We ran RPBE//r2SCAN+rVV10 on the reaction H2(g) → H* + H* (dissociative adsorption; H goes to the N rest atom and H to the In adatom) at an adatom and the nearest rest atom (bare In and bare N) on clean InN(000-1)-2×2 with In adatoms (1.30 nm² cell) (remark: r2SCAN+rVV10 missed its lab check on barriers) and found that its surface reaction barrier from the adsorbed reactant, E_act is 0.37 eV, its relative energy of the transition state (zero = separated reactants) is 0.38 eV and its reverse barrier height Eb,rev is 2.71 eV.
We ran RPBE on r2SCAN+rVV10 geometries on wurtzite Ga0.67Sc0.33N(0001) sandwiched between short-circuited Re(0001) electrodes (single-domain film of 8 cation layers, zigzag-chain ordering of the minority cation, hcp Re coherently strained to the film) (remark: not checked against measurements; an interface reacted) and found that its internal electric field along the film normal (positive along the polarization) is 0.8 MV/cm.
When Mn at the Σ5 (001) twist grain boundary in fcc Ir (substituting for Ir, 2.71 solute atoms per nm²) is calculated with PBEsol + Landauer transport (remark: the same calculation in r2SCAN missed its lab check on pure metals' clean boundaries; what a magnetic solute adds depends strongly on the functional; may not be converged), the segregation-induced change in GB specific resistance is 0.131 fΩ m², the area-specific resistance is 0.732 fΩ m², the average reflection probability R is 59.9 % and the Landauer–Büttiker conductance per unit area is 0.8184 ×10¹⁵ S/m².
When a Ga atom (with a share of the trapped electrons; neighbours O at 1.87, 1.89 and 1.95 Å; nearest metal Ga at 2.39 Å; 4.68 Å from the defect) at interstitial H (charge -1; as a hydroxyl; nearest metals Ga at 2.4 Å, Zn at 2.5 Å, Zn at 2.5 Å, Ga at 2.6 Å and Ga at 2.7 Å) in amorphous oxide of Ga and Zn in the atomic ratio 5:1 is calculated with r²SCAN (remark: a learned potential made the glass; metals trap two of the electrons; includes a lasting rearrangement of the glass), the s-electron gain inside the atomic sphere vs. the same atom with no defect is 0.11.